| Compound | Symmetry | System | Method | Remark | Result |
|---|---|---|---|---|---|
| LaScInN3 | Imm2 | - | PBE0 | - | computed VBM–CBM gap 1.73 eV |
| F6MnNi | #148 | - | r²SCAN | - | formation energy from the elements -2.53 eV atom⁻¹ |
| BaCaFeO6Sr | #216 | - | HSE | - | total magnetic moment per atom 0.40 μB/atom |
| CaZrIr2 | P4/mmm | -4.5% biaxial strain in the (001) plane | r²SCAN | - | strain along the (001) plane normal 4.338 % |
| HfZrCoNi | Amm2 | - | r²SCAN | without LO-TO splitting | highest-frequency Γ mode without LO–TO splitting 223 cm-1 |
| Sr3PbSe4 | P4/mmm | - | r²SCAN | without LO-TO splitting | highest-frequency Γ mode without LO–TO splitting 159 cm-1 |
| Cd4HgS3Te2 | #160 | - | Stillinger-Weber (force field) | - | volume per atom 28.2 Å^3/atom |
| AlAsIn2P2 | #119 | - | GGA-PBEsol | - | c13 54.26 GPa; c33 95.68 GPa; c44 43.04 GPa; Hill-averaged Poisson ratio 0.292; empirical Vickers hardness estimate 5.034 GPa; polycrystalline longitudinal elastic wave velocity v_l 5.046 km s⁻¹ |
| InLi2Rh | #216 | - | r²SCAN | - | density of states N(E) averaged over approximately E_F ± 0.2 eV 0.339 states/eV per atom; ⟨v_F⟩ 7.912 10⁵ m/s; Drude plasma energy ħω_p averaged over directions 6.212 eV; direction-averaged ρλ 10.74 10⁻¹⁶ Ω m² |
| HfMgPd2 | #225 | (111) in-plane biaxial strain of +3% | HSE | - | volume per atom 17.6 Å^3/atom |
| Ag2In2SeTe5Zr2 | #6 | - | PET-MAD-S 1.6 (machine-learned potential) | - | speed of sound (shear waves, polycrystal) 1.422 km s⁻¹; elastic Debye temperature θ_D 153.7 K |
| LuO6SbZr | #149 | - | GGA-PBEsol | doubtful | hole eff. mass (directional harmonic avg.) 2.163 m_e |
| Ba2BrIO | #12 | constrained to the Sr2OBrI lattice | GGA-PBEsol | without LO-TO splitting | highest-frequency Γ mode without LO–TO splitting 434 cm-1 |
| RbCs2TeF | P4/mmm | - | SevenNet-0 (machine-learned potential) | - | bulk modulus K 15 GPa |
| Ge3SeSnTe3 | #6 | (001) in-plane biaxial strain of -1% | HISS | - | computed direct band gap 0.952 eV |
| MoTlOCl4 | C2 | +1.5% biaxial strain in the (100) plane, other dimensions held | r2SCAN+rVV10 | - | maximum local spin moment 0.466 Bohr magnetons; total energy per atom referenced to zero strain 1.910 meV per atom; average in-plane stress (tensile positive) 0.820 GPa |